crystal & case & theory & remark & result \\
\hline
amorphous-phase InGaZnO4 & O atom (bonded to 2 In and 1 Ga; 3.35 Å from the defect) at an O vacancy holding one H (charge -1; as H on metal; the missing O was bonded to 2 In, 1 Ga and 1 Zn; nearest metals In at 2.1 Å, Ga at 2.1 Å, Zn at 2.2 Å, In at 2.3 Å and Zn at 3.3 Å) & HSE06 on r2SCAN geometries & such values missed their lab check; a learned potential made the glass; it may ionize in a larger cell; metals trap two of the electrons, and in HSE06 such forms are almost never as stable as charge +1 & ¹⁷O quadrupolar coupling constant C_Q 4.04 MHz \\
the gas-phase reaction CH2F2 → CH2F + F & - & ωB97M-V//PBE0-D3(BJ) & not checked against measurements & enthalpy of reaction at 298 K 497.1 kJ mol⁻¹ \\
the gas-phase dissociative electron attachment e⁻ + C6H5F → Ph⁻ + F & parent molecule: fluorobenzene & B2GP-PLYP-D3(BJ)//ωB97X-D3(BJ) & not checked against measurements & thermochemical threshold at 0 K 4.34 eV \\
MoBr4* → MoBr3* + Br* on Mo(110) precovered with 8.0 N/nm² & surface cell area 1.12 nm² & harmonic transition-state theory on rev-vdW-DF2 & this method missed its lab check on clean surfaces' barriers; the saddle has no imaginary mode on a rigid slab; the layer rearranges into a higher form than its reference, and a lower one may exist & log10 of the unblocked reaction probability per gas-surface encounter at 300 °C (no blocking by the layer) 0.0 \\
t-ZrO2 (101) slab in vacuum (P42/nmc, 5 cation layers) & NH3 adsorbed on both surfaces at 1 per 45 Å² each, indexed to lattice parameters 3.6, 3.6 and 5.2 Å & PBEsol on r2SCAN+rVV10 geometries & not checked against measurements; sensitive to the arrangement of H & absolute difference in E_vac between the top and bottom surfaces 0.01 eV \\
hydroxylated α-cristobalite SiO2(101) with 4.9 single silanols per nm² & reaction O-WF5* + Si2H6 → O-WHF4* + SiH2(SiH3)F (ligand swap with a co-reactant; following O-H* + WF6 → O-WF5* + HF; the grafted W is bonded to one O of the surface), 1.63 nm² surface cell & transition-state theory on r2SCAN+rVV10 & not checked against measurements & lg(k/s⁻¹), adsorbed state → TS, at 300 °C 1.9; lg(k/s⁻¹), adsorbed state → TS, at 400 °C 3.3 \\
extra Pb atom in porous organosilicate glass (SiCOH) with two methyl groups to three Si & in the 0 charge state, mean over the most stable site of each cell & DFT (r2SCAN) & this method missed its lab check; the glass is a bond-switching model & d_min(Pb–X), X = any neighbouring atom 1.86 Å \\
atomic O adsorbed on Rh(211) precovered with 1.7 (Cp) per nm² & 1.78 nm² cell & r2SCAN+rVV10//rev-vdW-DF2 & the same calculation in rev-vdW-DF2 missed its lab check on clean surfaces; the search may have missed a lower arrangement of the layer; the slab's lower magnetic state isn't used; the clean surface's cell may differ in width & coverage-induced change in adsorption energy from the clean surface (positive if weaker) -0.08 eV \\